Computed values

Calculations on Ba₂Ga₃Si [P-6m2, no. 187] with SevenNet-l3i5 (machine-learned potential) (remark: without LO-TO splitting) yield a highest Γ-point phonon frequency of 241 cm⁻¹.
Calculations on BaIr2As2 [I4/mmm] with PBEsol (remark: without LO-TO splitting) yield a highest Γ-point phonon frequency of 262 cm⁻¹.
Calculations on Pd₂Ni [C2/m, no. 12] with MEAM (force field) (remark: without LO-TO splitting) yield a highest Γ-point phonon frequency of 227 cm⁻¹.
Calculations on ScInZnSe₃ [Cmcm, no. 63] with PBEsol (remark: without LO-TO splitting) yield a highest Γ-point phonon frequency of 259 cm⁻¹.
With PBEsol, we obtain for Ag₃CuIn [Pnma, no. 62] (remark: without LO-TO splitting) a highest Γ-point phonon frequency of 199 cm⁻¹.
Calculations on Cd₃ZnS₃Te [P3m1, no. 156] with PET-OMAD-S+D3(BJ) (machine-learned potential) (remark: without LO-TO splitting) yield a highest Γ-point phonon frequency of 330 cm⁻¹.
With MACE-MPA-0 (machine-learned potential), we obtain for Nb4Ni [Fmmm] (remark: without LO-TO splitting) a highest Γ-point phonon frequency of 190 cm⁻¹.
With EAM (force field), we obtain for Mg₃Pt₇ [C2/m, no. 12] (remark: without LO-TO splitting) a highest Γ-point phonon frequency of 432 cm⁻¹.
Calculations on NbV₂C [Cmcm, no. 63] with PET-OMAD-S (machine-learned potential) (remark: without LO-TO splitting) yield a highest Γ-point phonon frequency of 549 cm⁻¹.
With PBEsol, we obtain for Ba₄PtP [C2/c, no. 15] (remark: without LO-TO splitting) a highest Γ-point phonon frequency of 210 cm⁻¹.
With PET-OMat-S (machine-learned potential), we obtain for Sn₃GeSi₂ [Cm, no. 8] (remark: without LO-TO splitting) a highest Γ-point phonon frequency of 357 cm⁻¹.
Calculations on TaCoAl₂ [P4/mmm, no. 123] with PBEsol (remark: without LO-TO splitting) yield a highest Γ-point phonon frequency of 388 cm⁻¹.
With PET-OMAD-S (machine-learned potential), we obtain for ZrNb₂WN₄ [P3m1, no. 156] (remark: without LO-TO splitting) a highest Γ-point phonon frequency of 648 cm⁻¹.
With PBEsol, we obtain for Y2SSe2 [Immm] (remark: without LO-TO splitting) a highest Γ-point phonon frequency of 268 cm⁻¹.
Calculations on Ti5Ru4Ga [P4/mmm] with PBEsol (remark: without LO-TO splitting) yield a highest Γ-point phonon frequency of 360 cm⁻¹.
With PET-OMAD-S (machine-learned potential), we obtain for BaRhCu₂ [R-3m, no. 166] (remark: without LO-TO splitting) a highest Γ-point phonon frequency of 234 cm⁻¹.
With PET-OMat-S (machine-learned potential), we obtain for HfCrP [P-62m, no. 189] (remark: without LO-TO splitting) a highest Γ-point phonon frequency of 392 cm⁻¹.
With PBEsol, we obtain for MgV₄AlC₂ [P-6m2, no. 187] (remark: without LO-TO splitting) a highest Γ-point phonon frequency of 724 cm⁻¹.
With PBEsol, we obtain for Li2RaGeSe4 [I-42m] (remark: without LO-TO splitting) a highest Γ-point phonon frequency of 303 cm⁻¹.
Calculations on ZrPdGe [P2₁/m, no. 11] with PET-OMAD-S (machine-learned potential) (remark: without LO-TO splitting) yield a highest Γ-point phonon frequency of 245 cm⁻¹.
With PET-MAD-S 1.6+D3(BJ) (machine-learned potential), we obtain for Fr₂PdBr₆ [Fm-3m, no. 225] (remark: without LO-TO splitting) a highest Γ-point phonon frequency of 246 cm⁻¹.
With PBEsol, we obtain for CdHg₂S₂Se [Cmc2₁, no. 36] (remark: without LO-TO splitting) a highest Γ-point phonon frequency of 281 cm⁻¹.
Calculations on PtCoGe [P3m1, no. 156] with SevenNet-l3i5 (machine-learned potential) (remark: without LO-TO splitting) yield a highest Γ-point phonon frequency of 250 cm⁻¹.
Calculations on Sc₂TaNbGe₂ [P-4m2, no. 115] with MACE-MPA-0 (machine-learned potential) (remark: without LO-TO splitting) yield a highest Γ-point phonon frequency of 221 cm⁻¹.
With MACE-MPA-0 (machine-learned potential), we obtain for InNiO₃ [Pnma, no. 62] (remark: without LO-TO splitting) a highest Γ-point phonon frequency of 540 cm⁻¹.
With PBEsol, we obtain for PbSnSSe [Cm] (remark: without LO-TO splitting) a highest Γ-point phonon frequency of 194 cm⁻¹.
Calculations on Ti₂PtNiAl₂ [P-6m2, no. 187] with EAM (force field) (remark: without LO-TO splitting) yield a highest Γ-point phonon frequency of 319 cm⁻¹.
Calculations on LaYP₂ [R-3m, no. 166] with PBEsol (remark: without LO-TO splitting) yield a highest Γ-point phonon frequency of 289 cm⁻¹.
Calculations on Nb₄CrN₅ [I4/m, no. 87] with r²SCAN (remark: without LO-TO splitting) yield a highest Γ-point phonon frequency of 619 cm⁻¹.
With PBEsol, we obtain for Ta₅Nb₂ [I4/mmm, no. 139] (remark: without LO-TO splitting) a highest Γ-point phonon frequency of 205 cm⁻¹.
With PBEsol, we obtain for TiMo11 [Cmmm] (remark: without LO-TO splitting) a highest Γ-point phonon frequency of 293 cm⁻¹.
Calculations on Cu5GaAl2 [I4/mmm] with PBEsol (remark: without LO-TO splitting) yield a highest Γ-point phonon frequency of 317 cm⁻¹.